Computed values

## HgBaAsH (P4/nmm, tetragonal)
PET-MAD-S 1.6 (machine-learned potential) results
K0: 33 GPa

## Al3YSc4N8 (R3m, rhombohedral)
DFT-PBEsol results
Voigt–Reuss–Hill shear modulus: 146.4 GPa
Young's modulus E in the Hill approximation: 358.6 GPa
C11: 419.8 GPa
C12: 128.2 GPa
C13: 95.61 GPa